Calculated properties

AlNi4Sc in Cmmm; MACE-MPA-0 (machine-learned potential); shear modulus (Hill average) 69.33 GPa; Young's modulus (Hill average) 179.7 GPa; Poisson's ratio (Hill average) 0.296; longitudinal speed of sound in a polycrystal 6.125 km/s; transverse speed of sound in a polycrystal 3.296 km/s; elastic Debye temperature 462.4 K
Al3Ga3N4As2 in P3m1; PET-OMat-S (machine-learned potential); shear modulus (Hill average) 58.19 GPa; Young's modulus (Hill average) 148.3 GPa; elastic constant C11 180.0 GPa; elastic constant C12 69.82 GPa; elastic constant C13 60.13 GPa; elastic constant C33 252.6 GPa
Zn3STe2 in Imm2; BEEF-vdW; shear modulus (Hill average) 23.77 GPa; Young's modulus (Hill average) 61.01 GPa; Poisson's ratio (Hill average) 0.283; longitudinal speed of sound in a polycrystal 3.958 km/s; transverse speed of sound in a polycrystal 2.176 km/s
TiZrBa2S6 in Fm-3m; DFT (PBEsol); shear modulus (Hill average) 40.05 GPa; Young's modulus (Hill average) 102.9 GPa; elastic constant C11 146.2 GPa; elastic constant C12 46.38 GPa; elastic constant C44 34.55 GPa; Poisson's ratio (Hill average) 0.285
Ga4In3NAs6 in Cm; DFT (PBEsol); shear modulus (Hill average) 36.34 GPa; Young's modulus (Hill average) 92.65 GPa; Poisson's ratio (Hill average) 0.275; Vickers hardness (empirical estimate) 5.487 GPa; longitudinal speed of sound in a polycrystal 4.553 km/s; transverse speed of sound in a polycrystal 2.537 km/s
Hg4S3Te in R3m; DFT (PBEsol); shear modulus (Hill average) 13.97 GPa; Young's modulus (Hill average) 38.55 GPa; elastic constant C11 77.13 GPa; elastic constant C12 43.22 GPa; elastic constant C13 38.20 GPa; elastic constant C33 86.55 GPa
AuCa2P in Fm-3m; PET-OMAD-S (machine-learned potential); shear modulus (Hill average) 32.11 GPa; Young's modulus (Hill average) 81.31 GPa; elastic constant C11 124.5 GPa; elastic constant C12 24.60 GPa; elastic constant C44 23.71 GPa; Poisson's ratio (Hill average) 0.266
AuCaAs in P-62m; PET-OMAD-S (machine-learned potential); shear modulus (Hill average) 33.03 GPa; Young's modulus (Hill average) 86.92 GPa; energy relative to the P63mc structure 32.74 meV/atom; Poisson's ratio (Hill average) 0.316; longitudinal speed of sound in a polycrystal 3.810 km/s; transverse speed of sound in a polycrystal 1.977 km/s
chalcopyrite CuBSe2; PET-OMAD-S (machine-learned potential); shear modulus (Hill average) 49.50 GPa; Young's modulus (Hill average) 126.7 GPa; elastic constant C11 146.3 GPa; elastic constant C12 74.32 GPa; elastic constant C13 73.28 GPa; elastic constant C33 130.8 GPa
InVTa in Imma; MACE-MPA-0 (machine-learned potential); shear modulus (Hill average) 76.03 GPa; Young's modulus (Hill average) 194.9 GPa; Poisson's ratio (Hill average) 0.282; longitudinal speed of sound in a polycrystal 4.795 km/s; transverse speed of sound in a polycrystal 2.643 km/s; elastic Debye temperature 336.9 K
Cu2Al3 in P-3m1; PET-OMAD-S (machine-learned potential); shear modulus (Hill average) 44.84 GPa; Young's modulus (Hill average) 117.9 GPa; elastic constant C11 175.8 GPa; elastic constant C12 83.98 GPa; elastic constant C13 56.52 GPa; elastic constant C33 207.2 GPa
In2CdGeAs4 in I-42m; DFT (PBEsol); shear modulus (Hill average) 27.13 GPa; Young's modulus (Hill average) 70.41 GPa; elastic constant C11 83.20 GPa; elastic constant C12 45.49 GPa; elastic constant C13 46.52 GPa; elastic constant C33 78.59 GPa
Cd3Sc3Sb3SeS2 in Cm; PET-OMat-S (machine-learned potential); shear modulus (Hill average) 5.65 GPa; Young's modulus (Hill average) 16.11 GPa; Poisson's ratio (Hill average) 0.426; longitudinal speed of sound in a polycrystal 3.205 km/s; transverse speed of sound in a polycrystal 1.147 km/s; elastic Debye temperature 122.7 K
K5AuP2 in R-3m; DFT (PBEsol); shear modulus (Hill average) 9.12 GPa; Young's modulus (Hill average) 24.03 GPa; elastic constant C11 38.60 GPa; elastic constant C12 19.05 GPa; elastic constant C13 6.63 GPa
Zn4Mg2SeTe5 in P3m1; PET-OMAD-S (machine-learned potential); shear modulus (Hill average) 17.93 GPa; Young's modulus (Hill average) 47.40 GPa; elastic constant C11 72.04 GPa; elastic constant C12 30.50 GPa; elastic constant C13 27.97 GPa; elastic constant C33 83.47 GPa
In2Pt2AgCd in P-4m2; PET-OMAD-S (machine-learned potential); shear modulus (Hill average) 10.72 GPa; Young's modulus (Hill average) 31.06 GPa; elastic constant C11 116.1 GPa; elastic constant C12 95.21 GPa; elastic constant C13 94.85 GPa; elastic constant C33 116.2 GPa
CuScSe2 in I-42d; PET-OMat-S (machine-learned potential); shear modulus (Hill average) 9.58 GPa; Young's modulus (Hill average) 27.24 GPa; elastic constant C11 65.38 GPa; elastic constant C12 51.58 GPa; elastic constant C13 54.53 GPa; elastic constant C33 72.03 GPa
AlGa3Sb3As in Cm; MACE-MPA-0 (machine-learned potential); shear modulus (Hill average) 26.88 GPa; Young's modulus (Hill average) 68.58 GPa; highest zone-centre vibration of the computed cell 302.5 cm⁻¹; Poisson's ratio (Hill average) 0.276; Vickers hardness (empirical estimate) 4.058 GPa; longitudinal speed of sound in a polycrystal 4.174 km/s
Mn4Fe3Ni in Fmm2; MEAM (force field); shear modulus (Hill average) 43.90 GPa; Young's modulus (Hill average) 120.1 GPa; highest zone-centre vibration of the computed cell 247.1 cm⁻¹; energy of mixing from MnFe and MnNi in the Pmmn structure -13.71 meV/atom; Poisson's ratio (Hill average) 0.368; longitudinal speed of sound in a polycrystal 5.221 km/s
AgCuCdSiTe4 in I-4; SevenNet-l3i5 (machine-learned potential); shear modulus (Hill average) 14.51 GPa; Young's modulus (Hill average) 38.85 GPa; elastic constant C11 54.19 GPa; elastic constant C12 34.53 GPa; elastic constant C13 33.95 GPa; elastic constant C33 49.04 GPa
TiGe3C4 in R3m; PET-OMat-S (machine-learned potential); shear modulus (Hill average) 93.69 GPa; Young's modulus (Hill average) 234.8 GPa; elastic constant C11 325.7 GPa; elastic constant C12 83.23 GPa; elastic constant C13 66.26 GPa; elastic constant C33 343.3 GPa
TiCdCu2S2Se2 in Fmm2; DFT (PBEsol); shear modulus (Hill average) 16.45 GPa; Young's modulus (Hill average) 46.01 GPa; Poisson's ratio (Hill average) 0.398; longitudinal speed of sound in a polycrystal 4.394 km/s; transverse speed of sound in a polycrystal 1.807 km/s
Cd2NaCsAs2 in P-3m1; PET-OMat-S+D3(BJ) (machine-learned potential) (remark: doubtful: it relaxed to a cell whose proportions differ from the given one's by over 8%); shear modulus (Hill average) 17.04 GPa; Young's modulus (Hill average) 43.04 GPa; elastic constant C11 66.86 GPa; elastic constant C12 21.24 GPa; elastic constant C13 18.58 GPa; elastic constant C33 35.52 GPa
SrB2SiO6 in R-3; MACE-MPA-0 (machine-learned potential); shear modulus (Hill average) 67.89 GPa; Young's modulus (Hill average) 174.0 GPa; elastic constant C11 329.8 GPa; elastic constant C12 73.78 GPa; elastic constant C13 83.32 GPa; elastic constant C33 142.9 GPa
CaLi2Na2P2 in R-3m; PET-MAD-S 1.6 (machine-learned potential); shear modulus (Hill average) 31.79 GPa; Young's modulus (Hill average) 74.50 GPa; elastic constant C11 95.08 GPa; elastic constant C12 19.29 GPa; elastic constant C13 17.36 GPa; elastic constant C33 54.18 GPa
Al2Ge2O7 in C2/m; DFT (PBEsol); shear modulus (Hill average) 73.48 GPa; Young's modulus (Hill average) 192.7 GPa; Poisson's ratio (Hill average) 0.311; longitudinal speed of sound in a polycrystal 7.848 km/s; transverse speed of sound in a polycrystal 4.106 km/s
V4ZnGeC2 in P-6m2; PET-OMAD-S (machine-learned potential); shear modulus (Hill average) 95.55 GPa; Young's modulus (Hill average) 240.5 GPa; elastic constant C11 286.8 GPa; elastic constant C12 102.6 GPa; elastic constant C13 116.4 GPa; elastic constant C33 251.5 GPa
Pt2W3Mo3 in R32; SevenNet-l3i5 (machine-learned potential); shear modulus (Hill average) 66.32 GPa; Young's modulus (Hill average) 183.7 GPa; elastic constant C11 351.7 GPa; elastic constant C12 201.5 GPa; elastic constant C13 242.4 GPa; elastic constant C33 318.7 GPa
Ru5Ta in Cmmm; PET-OMat-S (machine-learned potential); shear modulus (Hill average) 118.2 GPa; Young's modulus (Hill average) 308.8 GPa; Poisson's ratio (Hill average) 0.306; longitudinal speed of sound in a polycrystal 5.691 km/s; transverse speed of sound in a polycrystal 3.008 km/s; elastic Debye temperature 410.2 K
HgCu2GeS2Se2 in Fmm2; DFT (PBEsol); shear modulus (Hill average) 25.79 GPa; Young's modulus (Hill average) 69.11 GPa; Poisson's ratio (Hill average) 0.340; longitudinal speed of sound in a polycrystal 4.164 km/s; transverse speed of sound in a polycrystal 2.050 km/s; elastic Debye temperature 248.2 K
K2HSCl in P21/m; DFT (PBEsol); shear modulus (Hill average) 6.47 GPa; Young's modulus (Hill average) 17.13 GPa; Poisson's ratio (Hill average) 0.324; longitudinal speed of sound in a polycrystal 3.624 km/s; transverse speed of sound in a polycrystal 1.848 km/s
CdCuAgGeSe3S in P1; PET-OMAD-S+D3(BJ) (machine-learned potential); shear modulus (Hill average) 17.34 GPa; Young's modulus (Hill average) 47.85 GPa; highest zone-centre vibration of the computed cell 352.7 cm⁻¹; energy of mixing from AgCuCdGeSe4 and AgCuCdGeS4 in the I-4 structure 1.499 meV/atom; Poisson's ratio (Hill average) 0.380; longitudinal speed of sound in a polycrystal 3.924 km/s